First-principles data

[optB88-vdW//rev-vdW-DF2] the reaction WO((CH3)3CN)* → WO* + (CH3)3CN* on W(110) (remark: this method puts whole depositions too far uphill): energy change of the surface reaction, each species adsorbed on its own = 0.08 eV
[rev-vdW-DF2] dissociation of adsorbed cyclo[CH(SiI₂)CHCHCHCH] into cyclo[CH(SiI)CHCHCHCH]* and I* on Ni/Si-terminated NiSi(111) (remark: not checked against measurements): energy change of the surface reaction, each species adsorbed on its own = -0.33 eV
[ωB97M-V//r2SCAN+rVV10] OH-terminated amorphous HfO₂ (6.7 OH nm⁻²), reaction O-H* + HfCp2Me2 → O-Hf(C5H5)2Me* + CH4 (HfCp2Me2 = bis(cyclopentadienyl)dimethylhafnium) at a full inhibitor layer of acetylacetone (enol) (bound by Hacac + OH* → C5H7O2* + H2O; 3.3 per nm²), 1.19 nm² cell (remark: not checked against measurements; a surface atom is drawn up, over an unknown barrier; one patch of a glass that a learned potential made): E(separated products) − E(separated reactants) = -0.15 eV
[RPBE//rev-vdW-DF2] *CH₃N(CH₂)CH₃ → *CH₃N(CH)CH₃ + *H on the Al/Ni-terminated NiAl(110) facet (remark: not checked against measurements): energy change of the surface reaction, each species adsorbed on its own = 0.37 eV